Computed values

PBEsol predicts that Mg2Cd4Se3Te3 (space group P3m1, No. 156) (under 1.5 GPa) has a lattice constant a of 4.383 Å, a length of lattice vector c of 21.45 Å, a calculated density of 5.202 g/cc, an average distance from each atom to its closest neighbor of 2.648 Å, a smallest first-neighbour distance of tellurium of 2.717 Å and a largest Te–ligand distance in the first coordination shell of 2.795 Å.